We ran DFT-LDA on AsSe4SF (#1) (remark: doubtful: it includes the strain energy of another functional's geometry) and found that its energy relative to the composition-weighted average of AsS5F and AsSe5F in their P1 forms is 8.501 meV atom⁻¹.